Q: What does r2SCAN+SOC give for AgAuMg2 (Fm-3m)?
A: The volume is 17.5 Å³ per atom.